First-principles data

Al$_{2}$Lu$_{5}$LaO$_{12}$ in Cm by SevenNet-0 (machine-learned potential) -> enthalpy of formation -3.51 eV per atom
K3W4O12 in Im-3m by DFT (PBE) (remark: doubtful: it includes the strain energy of another functional's geometry) -> enthalpy of formation -2.15 eV per atom
NbTi$_{2}$N$_{3}$ in I4/mmm, biaxial ε$_{∥}$ = -1.2%, (001) plane by DFT (PBE) -> N(E) within ~0.2 eV of E$_{F}$ 0.414 states/eV per atom
ordered Sn$_{0.4375}$Ge$_{0.125}$Si$_{0.4375}$ in P3m1 by r2SCAN+rVV10 (remark: doubtful: it includes the strain energy of another functional's geometry) -> enthalpy of formation 0.17 eV per atom